compound	case	method	remark	oxygen-17 quadrupolar coupling C_Q [MHz]
amorphous InGaZnO₄ cooled from the melt at 270 K/ps	O atom (bonded to 2 In and 1 Zn; 3.22 Å from the defect) at interstitial H (charge -1; as H on metal; nearest metals In at 1.8 Å, Zn at 2.0 Å, Zn at 2.5 Å, Ga at 3.2 Å and Zn at 3.2 Å)	HSE06 on r2SCAN geometries	such values missed their lab check; a learned potential made the glass; usually not the lowest form at this charge; includes a lasting rearrangement of the glass	4.74